r²SCAN+SOC run on GeBiGaTe4 [C2/m, no. 12], 2D slab, 1-layer (remark: doubtful: it includes the strain energy of another functional's geometry) finished: enthalpy of formation = -0.10 eV per atom
HSE06 run on Pb2CdO2I2 [C2/m, no. 12] (remark: doubtful: it includes the strain energy of another functional's geometry) finished: enthalpy of formation = -0.99 eV per atom
LDA run on BaSb2Ga2O7 [R32] (remark: doubtful: it includes the strain energy of another functional's geometry) finished: enthalpy of formation = -2.12 eV per atom
HSE06 run on Nb3Mo2CrC5N [Cm, no. 8] (remark: not the ground state; doubtful: the cell isn't fully relaxed) finished: enthalpy of formation = -0.14 eV per atom
r²SCAN run on MgCdSSe [Pmc2_1, no. 26] finished: enthalpy of formation = -1.17 eV per atom
r²SCAN+D3(BJ)+SOC run on Ti2GeSi3 [Pmm2, no. 25] finished: enthalpy of formation = -0.36 eV per atom
r²SCAN run on In4AlP4Sb [Imm2, no. 44] finished: enthalpy of formation = -0.37 eV per atom
optB88-vdW run on NaLi2AgIn2Ga2S8 [C2, no. 5] finished: enthalpy of formation = -1.00 eV per atom